First-principles data

formula & theory & distance to the nearest Ta atom (at the easiest hop's saddle) [Å] & height above the clean surface's outermost atom (at the easiest hop's saddle) [Å] & Bader charge (at the easiest hop's saddle) [e] & magnitude of its Hirshfeld spin moment (at the easiest hop's saddle) [μB] \\
\hline
a single Pt adatom on Ta(110) & r²SCAN+rVV10 & 2.48 & 1.91 & -1.02 & 0.00 \\